| Formula | Space group | Functional | Result |
|---|---|---|---|
| CoFeLaB$_2$ | No. 119 | r2SCAN meta-GGA | interband ε2 (0.5 eV) 56; interband ε2 (0.75 eV) 30; interband ε2 (1 eV) 18; interband ε2 (1.25 eV) 16; interband ε2 (1.5 eV) 17; interband ε2 (2 eV) 16 |
| CoMgNa$_2$F$_7$ | No. 74 | HSE06 hybrid DFT | theoretical band gap 4.3 eV |
| Al$_2$PtPdCa | No. 129 | r2SCAN meta-GGA | elastic constant (C11) 128 GPa; elastic constant (C12) 80.0 GPa; elastic constant (C13) 103 GPa; elastic constant (C33) 134 GPa; elastic constant (C44) 33.5 GPa; elastic constant (C66) 15.3 GPa |
| Ta2Co2Au | P4/mbm | r2SCAN meta-GGA | interband ε2 (0.5 eV) 52; interband ε2 (0.75 eV) 34; interband ε2 (1 eV) 29; interband ε2 (1.25 eV) 27; interband ε2 (1.5 eV) 21; interband ε2 (2 eV) 23 |